crystal & case & functional & remark & result \\
\hline
SiI(ads) → I(ads) + Si(ads) on NiSi(111) (Ni/Si termination) & - & harmonic transition-state theory on rev-vdW-DF2 & this method missed its lab check on barriers & log10 of the forward rate constant in s⁻¹ at 200 °C 9.0; log10 of the forward rate constant in s⁻¹ at 300 °C 9.6; log10 of the forward rate constant in s⁻¹ at 400 °C 10.0; base-10 logarithm of the per-site reverse rate constant in s⁻¹ at 300 °C and unit coverages 6.3 \\
the transition state of the gas-phase ligand exchange MoO2Br2 + SiH2Cl2 → MoH(O)2Br + SiHBrCl2 & singlet path & ωB97X-D3(BJ) & - & imaginary frequency ν‡ (absolute value) 99 1/cm; bond length d_Mo–Si of the additional bond between the two reacting species 3.17 Å; Mayer bond order of the extra molybdenum–silicon bond connecting the two reactant fragments 0.18; overall charge on the first reactant's atoms by Hirshfeld (stockholder) partitioning 0.03 e \\
Si-Si scission by HCl(aq) (Si model cluster: Si(SiH₃)F₂-SiH₃) & 3 further explicit waters, etchant at 1 mol/L, its parts already together, associative path & DLPNO-CCSD(T)/CBS//B3LYP-D4 plus ωB97M-V/SMD solvation & this method missed its lab check; in ωB97M-V/SMD it lies below a neighboring minimum, so is no barrier from that side & ΔG at 25 °C from the separated reactants to the first transition state (Si–Cl bond formation with hydrogen transfer) 24.2 kJ/mol \\
silicon & (Cᵢ + Sn(Si)) complex, charge +1, spin 1/2, about Cs symmetry, nucleus: Sn with 4 Si at 2.55 to 2.70 Å, part of the defect, 3.88 Å from the atom with the most spin & HSE06 & sensitive to the k-mesh; the isotropic part lacks core polarization & isotropic ¹¹⁹Sn hyperfine coupling constant A_iso 9.36 MHz; axial component b of the tin-119 hyperfine tensor (A∥ = A_iso + 2b) -1.43 MHz \\